First-principles data

Within vdW-DF3-opt2, K2Ag2Cl (space group P4/mmm) is found to have a density of 3.99 g cm⁻³, a signed distance to the hull of all other phases (positive above) of 96 meV atom⁻¹ and a DOS at the Fermi level of 0.22 per eV per atom.
Within GGA-PBEsol, Al2 Cu1 I1 Se3 (space group Cm, monoclinic) is found to have a density of 4.63 g cm⁻³.